First-principles data

At the LDA on r²SCAN+rVV10 geometries level, an isolated slab of 10 cation layers cleaved from bulk rutile TiO2 (P42/mnm) along the (001) plane (in-plane lattice: relaxed, reference area: as cut, surfaces: bare) (remark: not checked against measurements; these methods wrongly put other TiO2 phases below rutile) shows an energy relative to bulk rutile (P42/mnm) of 411.1 meV per cation.